DFT results

| Compound | Space group | Functional | Volume [Å³ per atom] |
|---|---|---|---|
| Mo3ReS6Se2 | P3m1 | PBE+D3(BJ) | 18 |